Computed values

Formula & Symmetry & Method & Remark & Result \\
\hline
CaPtSn$_3$ & I4mm & r2SCAN meta-GGA & - & second-order elastic constant C$_{11}$ 85.3 GPa; second-order elastic constant C$_{12}$ 55.9 GPa; second-order elastic constant C$_{13}$ 69.3 GPa; second-order elastic constant C$_{33}$ 91.1 GPa; second-order elastic constant C$_{44}$ 8.1 GPa; second-order elastic constant C$_{66}$ 19.0 GPa \\
TlLuMnSe$_3$ & Cmcm & r2SCAN+rVV10 & - & electron density-of-states effective mass 3.4 m_e; effective conduction band density of states (300 K) 1.6e+20 cm⁻³; gap to the next-higher conduction band in the same spin channel 0.00 eV; hole mass 1.0 m_e; density-of-states mass m$_d$* for holes 2.1 m_e; effective density of states for holes at T = 300 K 7.8e+19 cm⁻³ \\
YSc$_6$Se$_8$ & Fm-3m & r2SCAN meta-GGA & - & formation enthalpy -1.92 eV per atom \\
NaAgF$_3$ & P2$_1$/c & r2SCAN meta-GGA & - & closest Ag–F contact distance 2.06 Å; closest Na–F contact distance 2.26 Å \\
BiCu$_3$Se$_4$ & I-42m & r2SCAN meta-GGA & - & second-order elastic constant C$_{11}$ 80.5 GPa; second-order elastic constant C$_{12}$ 56.2 GPa; second-order elastic constant C$_{13}$ 55.7 GPa; second-order elastic constant C$_{33}$ 78.2 GPa; second-order elastic constant C$_{44}$ 22.1 GPa; second-order elastic constant C$_{66}$ 19.9 GPa \\
Sc$_3$Ru$_2$Ga & P4/mmm & r2SCAN meta-GGA & - & n(Sc 3d) per atom summed over filled states 1.8; occupied Sc 3d band center relative to the Fermi level -1.89 eV; n(Ru 4d) per atom summed over filled states 7.5; occupied Ru 4d band center relative to the Fermi level -1.91 eV; n(Ga 4s) per atom summed over filled states 1.2; occupied Ga 4s band center relative to the Fermi level -6.39 eV \\
La$_8$PtSe$_4$S$_3$ & R-3m & r2SCAN+rVV10 & metallic, and in good metals electrons carry most of the heat & Pugh ratio (K/G) 1.98; longitudinal sound velocity 4.41 km s⁻¹; transverse speed of sound 2.42 km s⁻¹; Debye sound velocity v$_D$ 2.70 km s⁻¹; Debye characteristic temperature 268 K; minimum lattice thermal conductivity 0.57 W/(m K) \\
Sr$_2$EuSbBr$_3$ & P4/mmm & r2SCAN+rVV10 shifted to the HSE06 gap & - & n$_∞$ 2.11; high-frequency dielectric constant 4.46; refractive index at a wavelength of 589 nm 2.31; static electronic birefringence 0.082; birefringence (λ = 589 nm) 0.153; threshold energy for direct absorption of 1 per micrometer 1.84 eV \\
C$_4$H$_8$N$_2$O$_6$U & C2/c & r2SCAN + SOC & - & valence-band spin splitting 0.00 meV; coefficient α of the SOC-induced valence-band spin splitting 0.00 eV Å; conduction-band spin splitting 0.00 meV; linear spin-splitting coefficient of the conduction band 0.00 eV Å \\
La$_2$Mg$_4$NiRu & Amm2 & r2SCAN meta-GGA & - & Ni-site V$_{zz}$ -4.52 ×10²¹ V/m²; Ni quadrupolar asymmetry parameter η$_Q$ 0.84; unsigned quadrupole coupling constant (QCC) of Ni 17.7 MHz; highest zero-field quadrupole resonance frequency of the Ni nuclei 9.85 MHz; Ru-site V$_{zz}$ -13.4 ×10²¹ V/m²; Ru quadrupolar asymmetry parameter η$_Q$ 0.18 \\
Y$_5$Zn$_4$Ga & P4/mmm & r2SCAN meta-GGA & - & unscreened free-electron (Drude) plasma energy 3.69 eV; lowest of the three principal unscreened plasma energies 3.04 eV; ħω of the lowest plasmon 12.96 eV; percentage of solar radiation absorbed by an opaque slab 46 %; visible light transmittance of a 10 nm film 24 %; width of the energy range where the principal components of Re ε differ in sign 0.00 eV \\
Zr$_3$Ru$_3$Ge$_2$Si & P-62m & r2SCAN meta-GGA & - & DOS(E$_F$) 0.42 per eV per atom \\